A15 Nb$_3$Ga / LAK (remark: doubtful: it includes the strain energy of another functional's geometry) / ΔH$_f$ -0.21 eV per atom
Ba$_3$Ni$_2$RuIr$_3$As$_6$ (F222) / DFT-PBEsol / ΔH$_f$ -0.65 eV per atom